DFT results

O vacancy near the nitrided SiO<sub>2</sub>/4H-SiC interface (polar faces), 2.1 Å into the amorphous SiO2 from interface 1, the Si face, (0001), of 4H-SiC against nitrided SiO2, total charge 0, reaction: Si-Si + H2O → Si-OH + H-Si; r²SCAN+rVV10 (remark: one path at one site in one model; not checked against measurements); E<sub>IS</sub> − E(site⁰) − E(H<sub>2</sub>O, gas): -0.74 eV; transition-state energy, E<sub>TS</sub>, with the bare neutral site and H<sub>2</sub>O in the gas phase as the energy zero: 0.01 eV; E<sub>FS</sub> − E(site⁰) − E(H<sub>2</sub>O, gas): -2.59 eV
O vacancy in the near-interface region of SiO<sub>2</sub> on polar-face Al<sub>0.25</sub>Ga<sub>0.75</sub>N, 1.1 Å into the amorphous SiO2 from interface 2, the N face, (000-1), of Al0.25Ga0.75N against SiO2, total charge 0, reaction: Si-Si + H2O → Si-OH + H-Si; r²SCAN (remark: one path at one site in one model; the bonds that change differ from those named; an end point may not be fully relaxed; the reactants have a lower arrangement; not checked against measurements); E<sub>IS</sub> − E(site⁰) − E(H<sub>2</sub>O, gas): -0.37 eV